bare W(110) versus methylated amorphous SiO2 (a model of SiOCH), with 2.8 Si-CH3 and 1.4 OH per nm², initial uptake of bis(ethylcyclopentadienyl)ruthenium after the inhibitor 3-hexyne (100 Pa; a layer with a one-molecule gap in each cell wherever it stays), precursor at 10 Pa / transition-state theory on optB88-vdW//r2SCAN+rVV10 (no better than guessing on published processes) (remark: r2SCAN+rVV10 missed its lab check on sticking probabilities; first steps on ideal surfaces, not a film's selectivity; one patch of a glass that a learned potential made; the limits are for a further step that takes 1 s or no time; the slab may have a lower form; this approach missed its lab check on selectivity; uptake on SiOCH may be too high; uptake on W(110) may be too low) / lower limit of log10 of the uptake rate on W(110) over that on SiOCH (150 °C) 10.3 / upper limit of log10 of the uptake rate on W(110) over that on SiOCH (150 °C) 14.0